Simulation summary

dissociation of CoOCl⁻ into CoO⁻ and Cl in the gas phase; ωB97M-V//ωB97X-D3(BJ) (remark: not checked against measurements; a ground state's spin is unsure); dissociation energy at 0 K: 5.38 eV
o-HfO2 in No. 29, point defect B_Hf, optimal growth conditions for doping, B at -4.83 eV and Hf at -9.15 eV on a chemical-potential scale where the pure elements are 0; r2SCAN with HSE06 band edges (remark: not checked against measurements); formation energy (charge +3, Fermi level at VBM): 0.91 eV; formation energy (charge +2, Fermi level at VBM): 1.47 eV; formation energy (charge +1, Fermi level at VBM): 2.15 eV; formation energy (charge -1, Fermi level at VBM): 4.31 eV; ΔH_f (E_F = E_VBM + E_g/2): 1.27 eV